[r²SCAN] InN (space group P63mc) with 1.39% S occupancy of the N sites (4.5×10²⁰ S atoms per cm³), periodic charge-neutral doping, pristine r2SCAN lattice constants, SOC not included (remark: the same calculation in HSE06 missed its lab check): Burstein–Moss shift ΔEBM (undoped host, rigid bands, same electron concentration) = 1.357 eV, m*_opt (undoped host, rigid bands, same electron concentration) = 0.334 mₑ, unscreened plasma energy of the undoped host in the rigid-band approximation at the same electron concentration = 1.36 eV
[r²SCAN] GaSb:Be (F-43m, N_Be = 2.7×10²⁰ cm⁻³, 1.56% of Ga sites), non-SOC calculation, ordered array of charge-neutral dopants, undoped r2SCAN+rVV10 cell parameters (remark: the same calculation in HSE06 missed its lab check): optical band gap widening of the undoped host with the same number of holes in the rigid-band model = 0.307 eV, m_opt (pristine host, rigid-band model, equal hole density) = 0.304 mₑ, rigid-band unscreened plasma energy of the pristine host at equal hole density = 1.12 eV
[r²SCAN] GaSb:Ge (F-43m, N_Ge = 2.7×10²⁰ cm⁻³, 1.56% of Sb sites), non-SOC calculation, ordered array of charge-neutral dopants, undoped r2SCAN+rVV10 cell parameters (remark: the same calculation in HSE06 missed its lab check): optical band gap widening of the undoped host with the same number of holes in the rigid-band model = 0.307 eV, m_opt (pristine host, rigid-band model, equal hole density) = 0.304 mₑ, rigid-band unscreened plasma energy of the pristine host at equal hole density = 1.12 eV
[r²SCAN] InSb:S (F-43m, N_S = 9.0×10²⁰ cm⁻³, 6.25% of Sb sites), non-SOC calculation, ordered array of charge-neutral dopants, undoped r2SCAN+rVV10 cell parameters (remark: the same calculation in HSE06 missed its lab check): Burstein–Moss shift ΔEBM (undoped host, rigid bands, same electron concentration) = 1.156 eV, m*_opt (undoped host, rigid bands, same electron concentration) = 0.205 mₑ, unscreened plasma energy of the undoped host in the rigid-band approximation at the same electron concentration = 2.46 eV
[TASK on r²SCAN geometries] GaAs:Ca (F-43m, N_Ca = 6.9×10²⁰ cm⁻³, 3.12% of Ga sites), periodic charge-neutral doping, pristine r2SCAN lattice constants, SOC not included (remark: the same calculation in HSE06 missed its lab check): blue shift of the absorption edge = 0.322 eV
[r²SCAN] germanium (space group Fd-3m) substitutionally doped with beryllium to 3.4×10²⁰ atoms/cm³ (0.781 atomic percent), periodic dopants in the neutral charge state, undoped r2SCAN lattice vectors, spin-orbit effects omitted, bottom of the conduction band taken at L (remark: the same calculation in HSE06 missed its lab check): optical band gap widening of the undoped host with the same number of holes in the rigid-band model = 0.637 eV, m_opt (pristine host, rigid-band model, equal hole density) = 0.287 mₑ, rigid-band unscreened plasma energy of the pristine host at equal hole density = 1.81 eV
[TASK on r²SCAN geometries] InSb (F-43m) with Be on 1.56% of the In sites (2.3×10²⁰ cm⁻³), periodic array of neutral dopants, at the undoped r2SCAN+rVV10 lattice, no spin-orbit coupling (remark: the same calculation in HSE06 missed its lab check): optical band gap widening of the undoped host with the same number of holes in the rigid-band model = 0.271 eV, m_opt (pristine host, rigid-band model, equal hole density) = 0.352 mₑ, rigid-band unscreened plasma energy of the pristine host at equal hole density = 0.939 eV
[r²SCAN] Se-doped GaSb (F-43m, 6.25% of Sb sites substituted, 1.1×10²¹ cm⁻³), non-SOC calculation, ordered array of charge-neutral dopants, undoped r2SCAN+rVV10 cell parameters (remark: the same calculation in HSE06 missed its lab check; the sampled k-points may miss some valleys): increase in the optical gap ΔEg,opt (undoped host, equal electron density in jellium) = 0.699 eV, Drude effective mass of the pure host with as many conduction electrons on a homogeneous positive background = 0.204 mₑ, unscreened free-carrier plasma energy of the undoped crystal with as many electrons and a uniform neutralising background = 2.73 eV
[TASK on r²SCAN geometries] ZnTe:N (F-43m, N_N = 2.8×10²⁰ cm⁻³, 1.56% of Te sites), non-SOC calculation, ordered array of charge-neutral dopants, undoped r2SCAN+rVV10 cell parameters (remark: the same calculation in HSE06 missed its lab check): optical band gap widening of the undoped host with the same number of holes in the rigid-band model = 0.199 eV, m_opt (pristine host, rigid-band model, equal hole density) = 0.507 mₑ, rigid-band unscreened plasma energy of the pristine host at equal hole density = 0.869 eV
[TASK on r²SCAN geometries] Zn2SnO4 (P4122), with 6.25% of O replaced by F (3.1 × 10^21 cm^-3), periodic dopant array (neutral), site among 3 Zn and 1 Sn, lattice not relaxed for doping (undoped r2SCAN), site symmetry 1, without SOC (remark: the same calculation in HSE06 missed its lab check; another form is close in energy, and other methods may prefer it): Burstein–Moss shift ΔEBM (undoped host, rigid bands, same electron concentration) = 1.800 eV, m*_opt (undoped host, rigid bands, same electron concentration) = 0.619 mₑ, unscreened plasma energy of the undoped host in the rigid-band approximation at the same electron concentration = 2.62 eV
[TASK on r²SCAN geometries] InN (P63mc) with Si on 6.25% of the In sites (2.0×10²¹ cm⁻³), periodic array of neutral dopants, at the undoped r2SCAN lattice, no spin-orbit coupling (remark: the same calculation in HSE06 missed its lab check): Burstein–Moss shift ΔEBM (undoped host, rigid bands, same electron concentration) = 2.334 eV, m*_opt (undoped host, rigid bands, same electron concentration) = 0.525 mₑ, unscreened plasma energy of the undoped host in the rigid-band approximation at the same electron concentration = 2.30 eV
[HSE06 on r²SCAN geometries] Pmc21 MgZnO2 doped with 2.6×10^21 cm^-3 Ce on Zn sites (12.5% substitution), ordered alloy supercell, periodic charge-neutral doping, pristine r2SCAN lattice constants, SOC not included (remark: this method missed its lab check): Burstein–Moss shift ΔEBM (undoped host, rigid bands, same electron concentration) = 1.617 eV, m*_opt (undoped host, rigid bands, same electron concentration) = 0.575 mₑ, unscreened plasma energy of the undoped host in the rigid-band approximation at the same electron concentration = 2.52 eV
[r²SCAN] GaSb (F-43m) with Mg on 3.12% of the Ga sites (5.5×10²⁰ cm⁻³), periodic array of neutral dopants, at the undoped r2SCAN+rVV10 lattice, no spin-orbit coupling (remark: the same calculation in HSE06 missed its lab check): blue shift of the absorption edge = 0.499 eV, free-hole optical mass m_opt = 0.332 mₑ, bare plasma frequency ωp = 1.51 eV
[TASK on r²SCAN geometries] Zn2SnO4 (P4122), with 12.5% of Zn replaced by Ti (3.1 × 10^21 cm^-3), ordered array of neutral impurities, 6 nearest-neighbor O, pure host's r2SCAN lattice, spin-orbit coupling neglected (remark: the same calculation in HSE06 missed its lab check; dopant states pin the Fermi level, so the carrier count is an estimate): Burstein–Moss shift ΔEBM (undoped host, rigid bands, same electron concentration) = 1.518 eV, m*_opt (undoped host, rigid bands, same electron concentration) = 0.548 mₑ, unscreened plasma energy of the undoped host in the rigid-band approximation at the same electron concentration = 2.33 eV
[r²SCAN] CdTe (F-43m) with As on 3.12% of the Te sites (4.5×10²⁰ cm⁻³), periodic array of neutral dopants, at the undoped r2SCAN+rVV10 lattice, no spin-orbit coupling (remark: the same calculation in HSE06 missed its lab check): blue shift of the absorption edge = 0.178 eV, free-hole optical mass m_opt = 0.624 mₑ, bare plasma frequency ωp = 0.999 eV
[LAK on r²SCAN geometries] Sb-doped ZnTe (F-43m, 6.25% of Te sites substituted, 1.1×10²¹ cm⁻³), non-SOC calculation, ordered array of charge-neutral dopants, undoped r2SCAN+rVV10 cell parameters (remark: the same calculation in HSE06 missed its lab check): optical band gap widening of the undoped host with the same number of holes in the rigid-band model = 0.454 eV, m_opt (pristine host, rigid-band model, equal hole density) = 0.548 mₑ, rigid-band unscreened plasma energy of the pristine host at equal hole density = 1.67 eV